First-principles data

Formula, Space group, Case, lab value, Method, Electron work function [eV]
(101)-oriented ordered Zr0.2Ti0.8C surface, "C2/m, monoclinic", -, -, DFT-r2SCAN, 4.46
BaMg5Al2 intermetallic, "Immm, orthorhombic", (121) face, -, DFT-r2SCAN, 3.56
LaCoSi3 (lanthanum cobalt silicide), "I4mm, tetragonal", "(110) face, no spin", -, DFT-r2SCAN, 3.92
Ti3MnB4 (titanium manganese boride), "Pmmm, orthorhombic", (111) face, -, DFT-r2SCAN, 4.32
YCu4Zn8 intermetallic, "I4/mmm, tetragonal", (110) face, -, DFT-r2SCAN, 4.10
(10-11)-oriented hcp Hf surface, -, -, "Hf (P63/mmc): work function 3.53 eV (Richardson plot, bulk metal, thermionic emission)", DFT-r2SCAN, 3.94
Sc2GaAs, Cmcm, (111) surface, -, DFT-r2SCAN, 4.01
Mo5Ge3, I4/mcm, (101) surface, -, DFT-PBEsol, 4.48
GaSn2Bi intermetallic, "R3m, rhombohedral", (11-20) face, -, r2SCAN+rVV10, 4.34
Y2Pt intermetallic, "Pnma, orthorhombic", (112) face, -, DFT-r2SCAN, 3.35
ScNi intermetallic, "Pm-3m, cubic", "(110) face, no spin", -, DFT-r2SCAN, 3.58
Sm2TlTe, Fm-3m, (110) surface, -, DFT-r2SCAN, 3.52
(221)-oriented Cr3Si-type V3As surface, -, -, -, DFT-r2SCAN, 3.96
Er3Ag2Ga9 intermetallic, "Immm, orthorhombic", (121) face, -, DFT-r2SCAN, 4.27
(105)-oriented Y2SiSe surface, "I4_1/amd, tetragonal", -, -, DFT-r2SCAN, 3.63
Zr3Ag4Zn2 intermetallic, "Cccm, orthorhombic", (132) face, -, r2SCAN+rVV10, 4.08